Computed values

We ran PBEsol on r2SCAN geometries on 1/3[2-1-10](0001) slip in GaN in #186 (slip between the widely spaced atomic planes (shuffle)) (remark: not checked against measurements) and found that its γus (normal relaxation only) is 2374 mJ/m².

When slip by [10-1] on (101) in TiO2 in P42/mnm (between atomic planes 0.76 Å apart) is calculated with HSE06 on r2SCAN geometries (remark: not checked against measurements; the crystal is soft or unstable, so it depends on the cell's height), the γus (normal relaxation only) is 2107 mJ/m².